1. ferroelectric orthorhombic hafnium oxide, Si_Hf-Sc_Hf pair, charge -2, spin 1/2, about C1 symmetry, nucleus: O with 1 Si at 1.70 Å and 2 Hf at 2.09 to 2.24 Å, 1.7 Å from the atom with the most spin: PBEsol on HSE06 geometries (remark: the electron may be partly the host's own; the sign means little, as η is near 1) quadrupolar coupling constant χ of oxygen-17 -3.33 MHz
2. zinc-blende ZnS (F-43m), Bi on S's site: DD-RSH-CAM nearest-neighbour distance dNN of Bi (neighbour: Zn), charge 0 2.55 Å, magnitude of the Bi displacement from its lattice site for defect charge 0 0.04 Å
3. amorphous indium gallium zinc oxide with an atomic ratio of In:Ga:Zn = 3:1:1, In atom (bonded to 6 O at 2.03 to 2.33 Å), defect-free, quenched sample 8: LAK on r2SCAN geometries (remark: such values missed their lab check, which had only other elements; a learned potential made the glass) C_Q (e²qQ/h) of ¹¹⁵In 154 MHz
4. hexagonal lanthanum oxide, Vac_O-F_O pair, charge -3, spin 1, on the O site with 6 La at a mean 2.73 Å and the O site with 4 La at a mean 2.39 Å, about C1 symmetry, nucleus: O with 4 La at 2.36 to 2.45 Å, 5.97 Å from the atom with the most spin: r2SCAN on HSE06 geometries (remark: the ground state is unsure; in a test radical the isotropic part was over 25% off the all-electron value) isotropic ¹⁷O hyperfine constant A_iso -3.71 MHz, A_dip(¹⁷O) (A∥ = A_iso + 2A_dip) -0.35 MHz